formula  space group  method  compression modulus [GPa]
Co2NiPt  P4/mmm, no. 123  EAM (force field)  198